{"compound": "4H-SiC", "space_group": "P63mc", "system": "Al on Si's site next to a vacancy of C, 4H polytype, charge -2, Cs symmetry", "method": "PBEsol at r²SCAN's lattice", "interatomic distance d_Al–C from the defect Al, averaged over 3 adjacent C atoms [Å]": 2.055}